First-principles data

[r2SCAN+rVV10] amorphous Si28B24N54C8H10 cell representing SiBCN with 8 at.% H, reaction B-N + H2 → B-H + H-N of one molecule with one B-N bond, at one 1.46 Å bond picked as typical, with the attacked B bonded to 2 N and 1 C, and the leaving N to 2 B and 1 Si at angles of 113° and 137° to the bond, with the molecule beside it, before it reacts (remark: the glass is a bond-switching model): Bader charge of the attacked B = 2.10 e, Bader charge of the leaving N = -2.26 e, Bader charge of the molecule's attacking H = -0.01 e, Bader charge of the transferred H = 0.01 e
[r2SCAN+rVV10] B/P co-doped amorphous silica (3 B and 2 P per 14 Si, Si28B6P4O75 supercell), reaction B-O + H2 → B-H + H-O of one molecule with one B-O bond, at one 1.36 Å bond picked for a low product, with the attacked B bonded to 3 O, and the leaving O to 1 B and 1 Si at an angle of 149° to the bond, with the molecule beside it, before it reacts (remark: the glass is a bond-switching model): Bader charge of the attacked B = 2.44 e, Bader charge of the leaving O = -1.63 e, Bader charge of the molecule's attacking H = 0.03 e, Bader charge of the transferred H = -0.03 e